crystal; space group; system; method; remark; result; measured
TaNbO5; #8; -; PBEsol; -; formation energy from the elements -2.8 eV per atom; -
CaMgCo2Al8; Cmmm; +1% biaxial strain in the (001) plane; LDA; -; average volume per atom 17 Å^3/atom; -
TiAs; #225; -; PBEsol; -; formation energy from the elements -0.9 eV per atom; TiAs (P63/mmc): formation enthalpy = -149.7 kJ/mol
ZnCd5Te6; #157; (0001) in-plane biaxial strain of +1%; HSEsol; -; calculated minimum direct band gap 1.421 eV; -
GaNbC2; #186; (11-20) in-plane biaxial strain of -1.5%; WC; -; "E_strained − E_unstrained 4.070 meV atom⁻¹; mean in-plane normal stress in the tension-positive convention -3.200 GPa"; -
BaSrTi2O6; #225; -; PBE; doubtful; directional harmonic mean hole mass ⟨1/m_h*⟩⁻¹ 1.115 m0; -
ilmenite-type MnSnO3; -; (0001) in-plane biaxial strain of +1.5%; LDA; -; largest local magnetic moment (spin contribution) 4.715 Bohr magnetons; -
ordered Sn0.5Ge0.5Te; #166; -; PBEsol; -; "a-axis lattice constant 4.305 Å; c-axis length 21.19 Å; crystal density 6.542 g/cm³; mean nearest-neighbour (NN) spacing 3.013 Å; shortest Ge nearest-neighbour distance 2.975 Å; longest Ge–X distance (X = first-shell neighbor) 2.975 Å"; -
Ba2AsVO6; #123; -; r²SCAN; -; magnetic moment per atom 0.1 μB/atom; -
Cd2BiAsSe6; #157; fixed Cd2BiAsTe6 cell; PBE; -; electronic DOS in a window of about ±0.2 eV centered on the Fermi energy 1.023 states/eV per atom; -
YGaN2; #123; at 3 GPa; LDA; -; C44 108.1 GPa; -
MnP-type NiSi; -; (001) in-plane biaxial strain of -2%; PBE; -; "longest Si–X distance (X = first-shell neighbor) 2.623 Å; strain component in the direction normal to (001) 2.117 %"; -
rutile GeO2; -; (001) in-plane biaxial strain of -1%; RPBE; -; m_e* 0.16 m0; -
CdS; P63mc; -0.5% biaxial strain in the (10-10) plane; PBE; -; m_e* 0.12 m0; unstrained CdS (phase not stated): electron mass = 0.2 m_e (isotropic)
CsLiNiF6; F-43m; -; PBEsol; without LO-TO splitting; maximum zone-center phonon frequency (no LO-TO splitting) 634 cm⁻¹; -
brookite TiO2; -; [010] axis strained uniaxially by +3%; PBE; -; "longest O–X distance (X = first-shell neighbor) 2.107 Å; average lateral strain -1.063 %"; -